Computed values

1. cesium strontium chromium fluoride (CsSr2Cr2F11) (I4/mmm): r2SCAN+U average Cs Bader charge 0.95 e, average Sr Bader charge 1.75 e, average Cr Bader charge 2.03 e, average F Bader charge -0.77 e
2. La2Ni3AgSn4 (P-4m2): r2SCAN meta-GGA average La Bader charge 1.53 e, average Ni Bader charge -0.59 e, average Ag Bader charge -0.54 e, average Sn Bader charge -0.19 e
3. C4H16Mn2N2O14P2 (P21/c): r2SCAN+U+rVV10 average N Bader charge -1.18 e, average H Bader charge 0.45 e, average Mn Bader charge 1.60 e, average C Bader charge 1.04 e, average P Bader charge 3.86 e, average O Bader charge -1.42 e
4. bismuth oxide (Bi2O3) (P-42_1c): r2SCAN meta-GGA average Bi Bader charge 1.88 e, average O Bader charge -1.25 e
5. Ca2MgNi16 (R3m): r2SCAN meta-GGA average Ca Bader charge 1.36 e, average Mg Bader charge 1.59 e, average Ni Bader charge -0.27 e
6. intermetallic Y11Rh4In9 (Cmmm): r2SCAN meta-GGA average Y Bader charge 1.53 e, average Rh Bader charge -1.73 e, average In Bader charge -1.10 e
7. hafnium titanium nitride (HfTiN) (C2/m): r2SCAN meta-GGA average Hf Bader charge 0.76 e, average Ti Bader charge 1.16 e, average N Bader charge -1.93 e
8. intermetallic LaPd6Cu6 (Immm): r2SCAN meta-GGA average La Bader charge 1.60 e, average Pd Bader charge -0.34 e, average Cu Bader charge 0.07 e
9. silver magnesium neptunium oxide (AgMg2NpO6) (R3): r2SCAN meta-GGA average Ag Bader charge 0.80 e, average Mg Bader charge 1.77 e, average Np Bader charge 2.85 e, average O Bader charge -1.20 e
10. titanium niobium nitride (Ti3NbN) (C2/m): r2SCAN meta-GGA average Ti Bader charge 1.03 e, average Nb Bader charge -1.11 e, average N Bader charge -1.98 e
11. cobalt scandium fluoride (CoScF5) (C2/c): r2SCAN+U average Co Bader charge 1.59 e, average Sc Bader charge 2.27 e, average F Bader charge -0.77 e
12. InKGe2Cl8 (P-1): r2SCAN+rVV10 average K Bader charge 0.88 e, average In Bader charge 1.73 e, average Ge Bader charge 1.18 e, average Cl Bader charge -0.62 e